{"compound": "ordered W0.5Mo0.5Se2", "space_group": "P-1, No. 2", "system": "point defect Sb(Mo), 1 of 4 replaced", "method": "PBE", "calculated energy of the lowest unoccupied state relative to the highest occupied state [eV]": 0.000}
{"compound": "high-temperature clinoenstatite (MgSiO3)", "space_group": "C2/c", "expt.": "MgSiO3 (orthoenstatite, Pbca): formation enthalpy -1546 kJ/mol (298 K)", "method": "MACE-MPA-0 (machine-learned potential)", "ΔE_f [eV atom⁻¹]": -2.97}
{"compound": "ordered CdSe0.5Te0.5", "space_group": "P3m1, No. 156", "system": "point defect Cl(Se), 1 of 9 replaced", "method": "optB88-vdW", "calculated energy of the lowest unoccupied state relative to the highest occupied state [eV]": 0.000}
{"compound": "(111)-oriented Mo surface", "system": "9.9 Å thick layer", "expt.": "bulk Mo (Im-3m): band gap 0 eV (a metal, no gap)", "method": "r2SCAN", "calculated bandgap energy [eV]": 0.00}
{"compound": "(11-20)-oriented CuP3Si2 surface", "space_group": "P3m1, No. 156", "system": "5.6 Å thick layer", "method": "LDA", "calculated bandgap energy [eV]": 0.00}
{"compound": "Cu2O2Sr", "space_group": "I41/amd, No. 141", "system": "point defect Co(Cu), doped with 12.5% cobalt", "method": "PBEsol", "length of lattice vector a [angstrom]": 5.429, "lattice parameter c [angstrom]": 9.761, "average distance from the dopant site to its 2 nearest neighbors [angstrom]": 1.784, "ΔV/V (per-atom volumes) [%]": 0.186}
{"compound": "BaO6SnSrTi", "space_group": "Pmmm, No. 47", "method": "PBE", "electron effective mass m* [m_0]": 0.39}
{"compound": "In2MoO6", "space_group": "P42/mnm", "system": "(001) surface, 14.4 Å film", "method": "r2SCAN", "surface energy [J/m²]": 1.38}